Calculated properties

[r²SCAN+rVV10] HfSe2 (#166), at 300 K: κph = 8.6 W/m·K, isotopically pure lattice thermal conductivity = 8.7 W/m·K, lattice thermal conductivity including grain-boundary scattering (100 nm grains) = 4.4 W/m·K, phonon thermal diffusivity = 5.6 mm²/s, isochoric heat capacity Cv = 1.53 MJ/(m³ K), heat-capacity-weighted anharmonic phonon linewidth as a percentage of frequency = 2.8
[r²SCAN] Hf3N4Ti (#166): average on-site IFC (Hf) = 240 N/m, average on-site IFC (Ti) = 142 N/m, average on-site IFC (N) = 212 N/m
[r²SCAN] TmPt2Sn (P63/mmc): plasma frequency along the a axis = 5.5 eV, ħω_p,c = 3.2 eV
[r²SCAN+rVV10] Zn2In2S5 (P63mc), at 600 K: κph = 1.6 W/m·K, isotopically pure lattice thermal conductivity = 1.6 W/m·K, lattice thermal conductivity including grain-boundary scattering (100 nm grains) = 1.3 W/m·K, phonon thermal diffusivity = 0.88 mm²/s, isochoric heat capacity Cv = 1.86 MJ/(m³ K), heat-capacity-weighted anharmonic phonon linewidth as a percentage of frequency = 7.9